DFT results

Compound & Symmetry & Case & Method & Remark & Result \\
\hline
trigonal Hf$_{2}$S$_{10}$TiV$_{2}$ & P-3m1, #164 & neutral point defect $\mathrm{Va_{S}}$ (site 2 of 5), 45-atom supercell & vdW-DF-C09 & - & density of states within about 0.4 eV of the Fermi level 0.471 states/eV per atom; spin polarisation near the Fermi level 59.43 %; net spin moment of the cell 7.868 μB; largest spin moment on one atom 1.180 μB \\
Sc6AsS5 & C2/m & - & r²SCAN+rVV10 & - & density of states within about 0.4 eV of the Fermi level 0.480 states/eV per atom \\
cubic La$_{3}$S$_{4}$ & I-43d, #220 & point defect $\mathrm{C_{S}}$, on 1 of 16 sublattice sites & r²SCAN+SOC & doubtful: the average over energy may be far from the value at the Fermi level itself, and can even change the other way & density of states within about 0.4 eV of the Fermi level 0.555 states/eV per atom \\
HfZr3S6 & C2/m & Se substituting for S (site 2 of 2), 1 in 18 & r²SCAN+SOC & doubtful: the cells may differ in a second way, such as a distortion that only some of them made, so their differences needn't come from the stated change & density of states within about 0.4 eV of the Fermi level 0.338 states/eV per atom \\
Sc3Ru2Co & C2/m & - & HSE12s & - & density of states within about 0.4 eV of the Fermi level 0.473 states/eV per atom \\
tetragonal Hf$_{5}$W$_{4}$ & I4/mmm, #139 & - & PBEsol & - & density of states within about 0.4 eV of the Fermi level 1.100 states/eV per atom \\
PdSe2 & Pa-3 & - & WC & - & density of states within about 0.4 eV of the Fermi level 0.574 states/eV per atom \\
Pt2Si3 & P63/mmc & As substituting for Si (6-fold site), 1 in 24 & HSE06 & - & density of states within about 0.4 eV of the Fermi level 0.239 states/eV per atom \\
monoclinic Fe$_{3}$Pt$_{5}$ & P2/m, #10 & - & LDA & - & density of states within about 0.4 eV of the Fermi level 0.923 states/eV per atom; largest spin moment on one atom 3.045 μB \\
orthorhombic AgAl$_{12}$Cu$_{3}$ & Fmmm, #69 & - & MS1 & - & density of states within about 0.4 eV of the Fermi level 0.282 states/eV per atom \\
Ca3AuAl3Ge2 & P31m & Tl substituting for Al, 1 in 9 & PBEsol & - & density of states within about 0.4 eV of the Fermi level 0.212 states/eV per atom \\
cubic PtTi$_{3}$ & Pm-3n, #223 & vanadium-on-Ti substitution, on 1 of 24 sublattice sites & HSE06 & - & density of states within about 0.4 eV of the Fermi level 0.796 states/eV per atom \\
monoclinic AlCu$_{2}$Ti & P2/m, #10 & neutral point defect $\mathrm{Va_{Ti}}$, 36-atom supercell & HSE06 & - & density of states within about 0.4 eV of the Fermi level 0.514 states/eV per atom \\
monoclinic HfSeTe & Pm, #6 & - & r²SCAN+D3(BJ) & - & density of states within about 0.4 eV of the Fermi level 0.114 states/eV per atom \\
orthorhombic Sn$_{7}$Y$_{3}$ & Cmmm, #65 & neutral point defect $\mathrm{Va_{Sn}}$ (site 2 of 4), 30-atom supercell & LDA & - & density of states within about 0.4 eV of the Fermi level 0.468 states/eV per atom \\
tetragonal CaIr$_{2}$Sn$_{2}$ & P4/nmm, #129 & neutral point defect $\mathrm{Va_{Ir}}$ (4-fold site), 30-atom supercell & PBEsol & - & density of states within about 0.4 eV of the Fermi level 0.511 states/eV per atom \\
Cu4MnSe4 & I-42m & - & r2SCAN & - & density of states within about 0.4 eV of the Fermi level 0.476 states/eV per atom; spin polarisation near the Fermi level 42.44 %; largest spin moment on one atom 3.877 μB \\
BaLa2Pt & R-3m & neutral H interstitial, 28-atom cell & HSE06 & - & density of states within about 0.4 eV of the Fermi level 1.125 states/eV per atom \\
orthorhombic Ca$_{5}$Ga$_{3}$ & Fmmm, #69 & neutral point defect $\mathrm{Va_{Ca}}$ (site 1 of 3), 32-atom supercell & PBEsol & doubtful: the average over energy may be far from the value at the Fermi level itself, and can even change the other way & density of states within about 0.4 eV of the Fermi level 0.879 states/eV per atom \\
orthorhombic Fr$_{2}$PdSb & Amm2, #38 & - & r2SCAN & - & density of states within about 0.4 eV of the Fermi level 0.637 states/eV per atom \\
tetragonal MgO$_{8}$Ti$_{4}$ & I-4m2, #119 & neutral point defect $\mathrm{Ti_{i}}$, 26-atom supercell & GFN1-xTB (tight binding) & - & density of states within about 0.4 eV of the Fermi level 1.132 states/eV per atom \\
hexagonal ScTe (scandium monotelluride) & P6$_{3}$/mmc, #194 & point defect $\mathrm{Sn_{Sc}}$, 25% Sn doping & r2SCAN & - & density of states within about 0.4 eV of the Fermi level 0.612 states/eV per atom \\
Sc2S & P4/nmm & neutral O interstitial, 24-atom cell & LDA & - & density of states within about 0.4 eV of the Fermi level 0.837 states/eV per atom \\
tetragonal Ag$_{2}$MgSn & P4/mmm, #123 & neutral point defect $\mathrm{Sn_{Ag}}$, 32-atom supercell & HSE06 & - & density of states within about 0.4 eV of the Fermi level 0.278 states/eV per atom \\
orthorhombic MgP$_{3}$Rh$_{4}$Y$_{2}$ & C222, #21 & - & AM05 & - & density of states within about 0.4 eV of the Fermi level 0.455 states/eV per atom \\
rhombohedral Al$_{3}$CuNiPt$_{3}$ & R3, #146 & neutral point defect $\mathrm{Pt_{Ni}}$, 32-atom supercell & r2SCAN & - & density of states within about 0.4 eV of the Fermi level 0.392 states/eV per atom \\
orthorhombic GeSi$_{5}$W$_{3}$ & Fmm2, #42 & neutral point defect $\mathrm{Ge_{W}}$ (next to 3 Ge and 7 Si), 27-atom supercell & optB86b-vdW & - & density of states within about 0.4 eV of the Fermi level 0.231 states/eV per atom \\
h-Al$_{2}$Ti & - & point defect $\mathrm{Sb_{Al}}$ (site 1 of 3), on 1 of 24 sublattice sites & optPBE-vdW & - & density of states within about 0.4 eV of the Fermi level 0.480 states/eV per atom \\
monoclinic MnSi$_{2}$Y$_{2}$ & C2/m, #12 & neutral point defect $\mathrm{Si_{Mn}}$, 30-atom supercell & HSE03 & - & density of states within about 0.4 eV of the Fermi level 0.373 states/eV per atom; spin polarisation near the Fermi level 2.24 %; net spin moment of the cell 4.191 μB; largest spin moment on one atom 3.739 μB \\
monoclinic Al$_{6}$CuTi$_{7}$ & P2/m, #10 & point defect $\mathrm{Zr_{Ti}}$ (site 2 of 4), on 1 of 14 sublattice sites & r²SCAN+SOC & - & density of states within about 0.4 eV of the Fermi level 0.845 states/eV per atom \\
tetragonal Pb$_{2}$Ru & P4/mmm, #123 & - & HSE06 & - & density of states within about 0.4 eV of the Fermi level 0.738 states/eV per atom \\
CaNi4Al8 & C2/m & neutral Al vacancy (14-fold site), 26-atom cell & LDA & - & density of states within about 0.4 eV of the Fermi level 0.390 states/eV per atom \\